Simulation summary

When the Pb_Ti defect in AlB2-type titanium diboride [P6/mmm] (1 of 8 replaced) is calculated with r2SCAN-L, the substitutional energy is 9.62 eV. When the In_Mg defect (site 1 of 3) in trigonal calcium magnesium arsenide (CaMg₅As₄) [P3̄m1] (1 of 35 replaced) is calculated with GGA-PBEsol, the substitutional energy is 1.55 eV.